First-principles data

formula  space group  case  functional  energy of formation [eV per atom]
Sc2BiSb  P3m1  2 + 2 superlattice  r2SCAN  -1.00